Computed values

DFT (r2SCAN) predicts that Sc3InO in Pm-3m, cubic has a wavelength of the dip in reflectivity of 620 nm and a reflectance at the dip of 46 %. DFT (r2SCAN) gives Mg3Ir2Al in Fd-3m, cubic an E_f of -0.60 eV per atom. DFT (r2SCAN) predicts that Sc3ZrZn8 in P3m1, trigonal has a plasma frequency of 3.17 eV, a root mean square (RMS) electron velocity on the Fermi surface of 3.38 ×10⁵ m/s, a product of resistivity and mean free path of 17.7 ×10⁻¹⁶ Ω m², a lowest Drude plasma frequency of 3.01 eV, a plasma frequency along the direction where it is highest of 3.24 eV and a ρλ along the most favorable axis of 17.3 ×10⁻¹⁶ Ω m². r2SCAN+rVV10 gives Ba5RhSb2 in Pbam, orthorhombic a plasma frequency of 1.44 eV, a root mean square (RMS) electron velocity on the Fermi surface of 4.07 ×10⁵ m/s, a product of resistivity and mean free path of 98.0 ×10⁻¹⁶ Ω m², a lowest Drude plasma frequency of 0.39 eV, a plasma frequency along the direction where it is highest of 2.09 eV and a ρλ along the most favorable axis of 46.0 ×10⁻¹⁶ Ω m². r2SCAN+rVV10 gives Na3(NO3)(SO4)·H2O in P2_1/m, monoclinic an average electron effective mass of 8.10 m_0. DFT (r2SCAN) predicts that Ca2RuPdSn4 in Amm2, orthorhombic has an elastic modulus c11 of 101 GPa, an elastic modulus c12 of 77.7 GPa, an elastic modulus c13 of 39.7 GPa, an elastic modulus c22 of 135 GPa, an elastic modulus c23 of 42.6 GPa and an elastic modulus c33 of 104 GPa. DFT (r2SCAN) gives PdAu6Sn in P-6m2, hexagonal a plasma frequency of 5.44 eV, a root mean square (RMS) electron velocity on the Fermi surface of 8.17 ×10⁵ m/s, a product of resistivity and mean free path of 14.4 ×10⁻¹⁶ Ω m², a lowest Drude plasma frequency of 5.06 eV, a plasma frequency along the direction where it is highest of 6.13 eV and a ρλ along the most favorable axis of 11.5 ×10⁻¹⁶ Ω m². r2SCAN+U gives Ca2FePtO6 in P2_1/c, monoclinic a B/G of 2.31, a compressional wave velocity of 6.61 km/s, a transverse sound velocity of 3.46 km/s, an average speed of sound of 3.87 km/s, a T_Debye of 512 K and a minimum phonon thermal conductivity of 1.5 W m⁻¹ K⁻¹. DFT (r2SCAN) predicts that ScZrZn in Cmcm, orthorhombic has a shortest Zn–Zn distance of 2.61 Å, a distance between the nearest scandium and zinc atoms of 2.92 Å and a distance between the nearest zirconium and zinc atoms of 2.93 Å. DFT (r2SCAN) gives CaMg3Au2 in Pmc2_1, orthorhombic an Im ε_inter at ħω = 3 eV of 6.0 and an Im ε_inter at ħω = 5 eV of 3.2. r2SCAN+rVV10 gives La3SnS2 in Immm, orthorhombic a perceptual lightness L* of 65, an a* value of -1, a CIELAB b* of 1 and a CIE 1976 a,b chroma of 1. hybrid DFT (HSE06) predicts that HfTiAs2Te2 in Imm2 has a calculated bandgap of 0.00 eV. r2SCAN+U predicts that Nb9MoO25 in C2 has a Nb 4d orbital occupancy per atom of 2.5, a centre of gravity of the occupied Nb 4d states with respect to the Fermi energy of -6.28 eV, a Mo 4d orbital occupancy per atom of 3.3, a centre of gravity of the occupied Mo 4d states with respect to the Fermi energy of -6.79 eV, an O 2p orbital occupancy per atom of 4.8 and a centre of gravity of the occupied O 2p states with respect to the Fermi energy of -5.10 eV. r2SCAN+U predicts that Ca6La2Mn7CrO24 in P-1, triclinic has a calculated density of 5.16 g/cm³. hybrid DFT (HSE06) gives KPbFe2Cl8 in P1, triclinic a calculated smallest direct band-gap energy Eg,dir of 1.85 eV and a calculated energy gap including spin-orbit interaction of 1.85 eV. DFT (r2SCAN) predicts that Au2SnSb in P4/mmm has an Au 5d partial density of states at the Fermi level per eV per Au atom of 0.11, a Sn 5s partial density of states at the Fermi level per eV per Sn atom of 0.061, a Sn 5p partial density of states at the Fermi level per eV per Sn atom of 0.62, a Sb 5s partial density of states at the Fermi level per eV per Sb atom of 0.044 and a Sb 5p partial density of states at the Fermi level per eV per Sb atom of 0.59. DFT (r2SCAN) gives Y2FeRh4B4 in Fmmm, orthorhombic (remark: metallic, and in good metals electrons carry most of the heat) a B/G of 1.83, a compressional wave velocity of 6.52 km/s, a transverse sound velocity of 3.66 km/s, an average speed of sound of 4.08 km/s, a T_Debye of 517 K and a minimum phonon thermal conductivity of 1.4 W m⁻¹ K⁻¹. DFT (r2SCAN) predicts that La2Cu3Zn6 in P-62m, hexagonal has a mean La Bader volume of 22.6 Å³, a mean Cu Bader volume of 17.9 Å³ and a mean Zn Bader volume of 17.0 Å³. DFT (r2SCAN) gives Na6OsO6 in R-3, rhombohedral a calculated bandgap of 0.25 eV. DFT (r2SCAN) predicts that Ca4Nb2O9 in P-1, triclinic has an n-type DOS effective mass of 2.7 m_0, an effective density of states in the conduction band at 300 K of 1.1e+20 per cm³, an E_CB2 − E_CB1 of 0.38 eV, a hole effective mass of 11 m_0, a m*_DOS,h of 8.9 m_0 and a NV (300 K) of 6.6e+20 per cm³. DFT (r2SCAN) predicts that Ba2Ag3Zn4Al in P-4m2, tetragonal has a mean atoms-in-molecules (AIM) charge on Ba of 1.25 e, a mean atoms-in-molecules (AIM) charge on Ag of -0.63 e, a mean atoms-in-molecules (AIM) charge on Zn of -0.25 e and a mean atoms-in-molecules (AIM) charge on Al of 0.36 e. DFT (r2SCAN) gives AuZn5 in P-62m, hexagonal a shortest Zn–Zn distance of 2.70 Å and a distance between the nearest gold and zinc atoms of 2.73 Å. r2SCAN+rVV10 predicts that BaTb2Te4 in Pnma has an E_f of -1.85 eV per atom. DFT (r2SCAN) gives Sc3MgPd12 in P4/mmm, tetragonal an EFG tensor eigenvalue Vzz for Mg of 0.06 ×10²¹ V/m², an asymmetry parameter of the electric field gradient at Mg of 0.00, an absolute value of eQV_zz/h at the magnesium nucleus of 0.299 MHz and a Mg NQR frequency ν_NQR (highest line) of 0.090 MHz.